Calculations on vacancy-mediated Zn diffusion in MoN (Pnma, orthorhombic) (substituting for Mo, with an Mo vacancy partner, cell setting b < c < a) with PBEsol on r²SCAN geometries (remark: not checked against measurements; the perfect host can distort, which makes this less sure; a structure wasn't relaxed in its final electronic state; activation energies built on it missed their lab check) yield a migration barrier (along [010]) of 3.35 eV, a upper bound on the migration barrier (within the (100) plane) of 3.42 eV, a upper bound on the migration barrier (in all three dimensions) of 3.75 eV and a top of the highest hop in which the guest moves (above the lowest guest-vacancy pair) of 0.26 eV.
With r²SCAN+rVV10, we obtain for CoCp2 adsorbed on bare β-Ga2O3(010) (molecular adsorption, coverage 0.73 nm⁻²) (remark: not checked against measurements; the surface is metastable, as it has a lower form; at best metastable, as a reacted form is lower in r2SCAN+rVV10) an adsorption energy (negative if bound) of -1.56 eV.
Calculations on Sn migration by the interstitial mechanism in zinc-blende AlAs (F-43m) (path: the lowest for long-range travel, charge +2) with DFT-HSE06 (remark: a rival form or path lies close; not checked against measurements) yield a lowest principal value of the saddle's elastic dipole less the ground state's orientation average (positive if it expands the crystal) of -8.4 eV, a middle principal value of the saddle's elastic dipole less the ground state's orientation average (positive if it expands the crystal) of 0.1 eV and a highest principal value of the saddle's elastic dipole less the ground state's orientation average (positive if it expands the crystal) of 8.2 eV.
With r²SCAN+rVV10//rev-vdW-DF2, we obtain for the reaction CoCp(CO)2(g) + 2 SiH3N(CH3)2(g) → CoSi2(s) + CpH(g) + 2 HN(CH3)2(g) + 2 CO(g) + 3/2 H2(g) (remark: this method missed its lab check, putting depositions too far uphill) an electronic reaction energy of 0.57 eV, a reaction free energy with each gas at 1 bar (200 °C) of -1.51 eV, a reaction free energy with each gas at 1 bar (300 °C) of -1.94 eV and a reaction free energy with each gas at 1 bar (400 °C) of -2.36 eV.
With rev-vdW-DF2, we obtain for the band of the Si-O stretch of OH bonded to La and Si (mixed with the motion of the slab's own bonds; the higher in wavenumber of 2 such; one mode per cell) at the reacting site after the step La-O-H* + HfCl4 → La-O-HfCl3* + HCl (earlier: LaCp3 binds at O-H and loses Cp as CpH, then H2O replaces the grafted group's Cp with OH, releasing CpH (twice)) on α-cristobalite SiO2(101) with a single-silanol density of 4.9 nm⁻² (lateral cell size 1.6 nm²) (remark: the product may have lower forms) a mean length of the stretching bonds of 1.633 Å.
Calculations on the band of the Hf-O stretch of O bonded to Hf and Si (mixed with the antisymmetric Hf-O stretch of O bonded to three Hf and Si; one mode per cell) at the reacting site after the step O-H* + Si2Cl6 → O-Si(SiCl3)Cl2* + HCl (SiCl3 = trichlorosilyl) on hydroxylated monoclinic HfO2(-111), with 2.3 terminal OH and 2.3 bridging OH per nm² (1.3 nm² cell) with DFT-PBEsol (remark: not checked against measurements; the product may have lower forms) yield an infrared intensity (per cell, field normal to the surface) of 14 km/mol.
Calculations on gaseous RuCpMe (name: (cyclopentadienyl)(methyl)ruthenium) with binary-encounter-Bethe (BEB) theory on G0W0 levels//ωB97X-D3(BJ) (remark: not checked against measurements) yield an electron-impact ionization rate coefficient (Maxwellian electrons, kT = 2 eV) of 1.8e-15 m³/s, an electron-impact ionization rate coefficient (Maxwellian electrons, kT = 3 eV) of 9.6e-15 m³/s, an electron-impact ionization rate coefficient (Maxwellian electrons, kT = 5 eV) of 4.6e-14 m³/s and an electron-impact ionization rate coefficient (Maxwellian electrons, kT = 10 eV) of 1.9e-13 m³/s.
With HSE06 ΔSCF on r²SCAN+rVV10 geometries, we obtain for a C atom (bonded to 3 H and Al) of intact adsorbed AlMe2Cl on (0001) surface of AlN with three fluorine atoms for every four outermost aluminum atoms (at a coverage of 1.00/nm²) (remark: not checked against measurements; the slab has an unscreened polarization field; at best metastable, as a reacted form is lower; a bond of the surface opens) a core-level C 1s binding-energy shift (relative to C bonded to 3 H and Al in gaseous AlMe2Cl) of -0.32 eV.
Calculations on a Ga-for-Mg substitution (Ga_Mg) in B1 MgO (charge 0, spin 1/2, about Oh symmetry, nucleus: Mg with 6 O at 2.06 to 2.11 Å, 4.24 Å from the atom with the most spin, mean of 6 alike) with DD-PBE0 on HSE06 geometries (remark: this charge is never the stable one; the isotropic part lacks core polarization) yield an isotropic ²⁵Mg hyperfine coupling a of -6.48 MHz and an axial ²⁵Mg hyperfine coupling b (A∥ = a + 2b) of -0.33 MHz.
With LAK on r²SCAN geometries, we obtain for an O atom (bonded to 1 Ga and 3 Zn; 3.02 Å from the defect) at an O vacancy holding one H (charge -1; as H on metal; the missing O was bonded to 2 In, 1 Ga and 1 Zn; nearest metals In at 2.0 Å, In at 2.2 Å, Zn at 2.5 Å, Ga at 3.0 Å and Zn at 3.1 Å) in amorphous mixed oxide of indium, gallium and zinc in the atomic proportions 2:1:3 (remark: such values missed their lab check; a learned potential made the glass; metals trap two of the electrons, and in HSE06 such forms are almost never as stable as charge +1) a quadrupole coupling C_Q of ¹⁷O of 3.96 MHz.
With optB88-vdW//rev-vdW-DF2, we obtain for the reaction Ti(N(CH3)2)3(Cp)* → Ti(cyclo[CCHCHCHCH])(N(CH3)2)3* + H* on Si-terminated C54-TiSi2(111) precovered with 13.2 H per nm² (simulation cell of 1.82 nm² in the surface plane) (remark: the same calculation in rev-vdW-DF2 missed its lab check on clean surfaces' barriers; the surface itself rearranges; the layer rearranges into a lower form than its reference; the layer has a lower arrangement that the search missed; counts from the reactant's rearranged layer; the top may be too high, as its layer is in a higher form than the reactant's; the search may have missed a lower arrangement of the layer; may include a further rebuilding of the surface) an activation barrier from the adsorbed reactant of 1.31 eV.
With DFT-r2SCAN, we obtain for a Fe-for-Ta substitution (Fe_Ta) in TiTaN2 (I4_1/amd, tetragonal) (atomically ordered alloy) a Bader charge of Fe of 1.08 e, a magnetic moment of Fe of 3.08 μB, a relaxation volume of -0.4 Å³ and a shortest Fe-N distance of 2.17 Å.
With r²SCAN molecular dynamics, we obtain for the recoil ejection of Ge from the surface of H-terminated Si0.5Ge0.5(100)-(2×1) (one H per dimer atom) (Ge given 11.21 eV along the outward surface normal, 3 Ge-Ge and 1 Ge-Si bonds to the rest of the surface, Δz = 2.66 Å below the highest atom, 1.22 nm² cell, 0 K, single run) a kinetic energy of the Ge along the normal (at 87.49 fs) of 3.54 eV, a kinetic energy of the Ge along the normal (at 102.89 fs) of 2.75 eV, a kinetic energy of the Ge along the normal (at 124.89 fs) of 1.90 eV, a kinetic energy of the Ge along the normal (at 149.09 fs) of 1.25 eV, a kinetic energy of the Ge along the normal (at 177.69 fs) of 0.81 eV and a kinetic energy of the Ge along the normal (at 217.29 fs) of 0.52 eV.
With DD-r²SCAN, we obtain for a pair made of substitutional Au and Li in an interstitial position (Au_Si–Li_i) in c-Si (charge-state-specific ground-state geometry) (remark: the spin is unsure) a transition level above valence band (0/-1) of 0.74 eV, a pressure coefficient of the transition level's height above the valence band (0/-1) of -2 meV/GPa and a pressure coefficient of the transition level's depth below the conduction band (0/-1) of -15 meV/GPa.
Calculations on Ga on Zr's site in monoclinic ZrO2 (P21/c) (charge +1, spin 1, about C1 symmetry, nucleus: O with 1 Ga at 1.89 Å and 2 Zr at 2.14 to 2.15 Å, 2.62 Å from the atom with the most spin) with DFT-HSE06 (remark: a lower, rearranged state exists) yield an isotropic ¹⁷O hyperfine coupling a of -6.75 MHz, an axial ¹⁷O hyperfine coupling b (A∥ = a + 2b) of 3.45 MHz, a quadrupole coupling eQVzz/h of ¹⁷O of -3.55 MHz, a field-gradient asymmetry η of 0.50, a net spin on the atom (in its Voronoi cell) of 0.073 electrons and a net s spin on the atom (in its PAW sphere) of 0.002 electrons.
With DFT-r2SCAN, we obtain for an O atom (bonded to 4 In; 2.54 Å from the defect) at an O vacancy (charge +2; the missing O was bonded to 3 In and 1 Zn; nearest metals In at 2.2 Å, Zn at 2.2 Å, In at 2.5 Å, In at 2.5 Å and Zn at 3.2 Å) in amorphous InZnO_x (In/Zn = 1/2) (remark: not checked against measurements; a learned potential made the glass; includes a lasting rearrangement of the glass; without the cell's charged background, about 0.2 eV higher per unit of positive charge; with the core hole its sign may differ) an initial-state O 1s binding-energy shift (relative to its element's mean in the defect-free film) of 0.36 eV and an initial-state O 1s binding-energy shift (relative to the same atom without the defect) of 0.41 eV.
Calculations on gas-phase Sb(N(CH3)2)3 + NH2 -> Sb(CH3NCH2)(N(CH3)2)2 + NH3 with ωB97X-D3(BJ) yield a reaction entropy at 298 K and 1 bar of 12.7 J/(mol K) and a zero-point contribution to the reaction enthalpy of 3.3 kJ/mol.
With DFT-r2SCAN, we obtain for a Ga atom (neighbours O at 1.81, 1.85 and 1.92 Å; nearest metal Zn at 3.00 Å; 2.37 Å from the defect) with the most spin in its sphere at an O vacancy holding one H (charge 0; as H on metal; the missing O was bonded to 1 In and 2 Ga; nearest metals Ga at 1.7 Å, In at 2.2 Å, Ga at 2.4 Å, Ga at 3.4 Å and Ga at 3.8 Å) in amorphous mixed oxide of indium, gallium and zinc in the atomic proportions 2:3:1 (remark: not checked against measurements; a learned potential made the glass; this method's Ga and In couplings were 30 to 70% too small in two measured radicals; the isotropic part lacks core polarization; this form is never the stable one in HSE06) an isotropic ⁶⁹Ga hyperfine coupling of 1701 MHz, a principal ⁶⁹Ga hyperfine value (smallest in size) of 1635 MHz, a principal ⁶⁹Ga hyperfine value (middle in size) of 1637 MHz and a principal ⁶⁹Ga hyperfine value (largest in size) of 1831 MHz.
With TASK on r²SCAN+rVV10 geometries, we obtain for Mn-substituted 2H-WSe2 (P63/mmc, 4.17% of W replaced, N_Mn = 6.7×10²⁰ cm⁻³) (bulk, neutral dopants in a periodic supercell, pristine r2SCAN+rVV10 lattice constants, C2v site symmetry, SOC neglected) (remark: not checked against measurements; another form is close in energy, and other methods may prefer it) an energy of the conduction valley at 0.25 of the way from K to H relative to the band edge (undoped host) of 0.097 eV, a change on doping in the energy of the conduction valley at 0.25 of the way from K to H relative to the band edge of -0.003 eV and a depth of the valence valley at K below the valence band edge (undoped host) of 0.222 eV.
Calculations on the transition state in the aqueous oxidation of the Si-Si bond of SiH2F-SiH3 (a cluster model of silicon) by H2O2 with HF (3 further explicit waters, etchant at 1 mol/L, its parts already together, one-step oxidation; at this point: 3 Si-O bonds form, Si-Si breaks, O-O breaks and 4 H transfers) with B3LYP-D4/C-PCM yield a Si-Si distance (bond to the leaving group) of 2.427 Å and a magnitude of the imaginary frequency of 440 cm-1.
Calculations on the gas-phase ligand exchange via proton transfer MoBr4 + HN(CH3)2 → Mo(N(CH3)2)Br3 + HBr with r²SCAN-D4//ωB97X-D3(BJ) (remark: the same calculation in ωB97M-V missed its lab check on activation energies; the saddle lies below the separated products) yield an activation enthalpy at 298 K (from separated reactants, triplet path) of 14.0 kJ/mol.
With RPBE, we obtain for interstitial H next to a vacancy of Zr in Al3Zr (I4/mmm) (D023 structure) (remark: not checked against measurements) a formation energy relative to that of H's most stable site (extreme Al-rich limit, where a native defect costs no energy) of 0.00 eV, a formation energy relative to that of H's most stable site (extreme Zr-rich limit, where a native defect costs no energy) of 2.37 eV and a formation energy relative to that of H's most stable site (chemical potentials midway between their two extremes) of 1.14 eV.
With r²SCAN with HSE06 band edges, we obtain for Al on La's site in hexagonal La2O3 (P-3m1) (in the growth that favours it most, with chemical potentials relative to the elements of -7.22 eV for Al and -7.53 eV for La) (remark: not checked against measurements) a formation energy with Fermi level at valence band top (charge +2) of -0.30 eV, a formation energy with Fermi level at valence band top (charge 0) of 1.63 eV, a formation energy with Fermi level at valence band top (charge -1) of 6.36 eV, a formation energy with Fermi level at valence band top (charge -2) of 11.93 eV and a formation energy with Fermi level in mid gap of 1.63 eV.
With PBE0-D3(BJ)//ωB97X-D3(BJ), we obtain for the gas-phase reaction Hf(CH3)2Cp2 + SiH3OSiOSiH3 → Hf(Si(CH3)(OSiH3)2)(CH3)Cp2 (second reactant: a molecular model of a twofold Si, which is a silylene; surface modeled: silica) (remark: not checked against measurements) a reaction enthalpy at 298 K of -185.8 kJ/mol.